Formula; Case; Theory; Remark; Result
amorphous SiO₂ with 4.1 OH/nm²; "reaction O-[C4H12NSi]* + WF6 → O-WF5* + [C4H12NSi]F at a full inhibitor layer of bis(dimethylamino)dimethylsilane (bound by SiMe2(NMe2)2 + H* → SiC4H12N* + C2H7N; 2.1 per nm²), less one molecule per cell,, cell footprint 1.45 nm², gas pressure set to 10 Pa"; transition-state theory on optB88-vdW//r2SCAN+rVV10; "not checked against measurements; one patch of a glass that a learned potential made; the reference layer relaxed to a lower form; the slab has a lower form; with estimated vibrations"; "common logarithm of the net per-site reaction rate in s⁻¹ at 250 °C, competition from other reactions ignored -16.1; common logarithm of the net per-site reaction rate in s⁻¹ at 400 °C, competition from other reactions ignored -12.7; common logarithm of the net per-site reaction rate in s⁻¹ at 550 °C, competition from other reactions ignored -10.4"
bare ruthenium(0001); "reaction Ru(EtCp)2 → C14H17Ru* + H* (by C-H scission; Ru(EtCp)2 = bis(ethylcyclopentadienyl)ruthenium) at a full inhibitor layer of diethyl disulfide (bound by Et2S2 → 2 C2H5S*; 2.5 per nm²), less one molecule per cell,, cell footprint 1.57 nm², gas pressure set to 10 Pa"; transition-state theory on rev-vdW-DF2//r2SCAN+rVV10; "not checked against measurements; assumes that the H is carried off; with estimated vibrations"; "common logarithm of the net per-site reaction rate in s⁻¹ at 150 °C, competition from other reactions ignored 4.2; common logarithm of the net per-site reaction rate in s⁻¹ at 250 °C, competition from other reactions ignored 4.1; common logarithm of the net per-site reaction rate in s⁻¹ at 350 °C, competition from other reactions ignored 3.9"